At the r²SCAN level, BaGaGeH (space group P3m1) shows a splitting of the top two valence bands of 0.00 eV.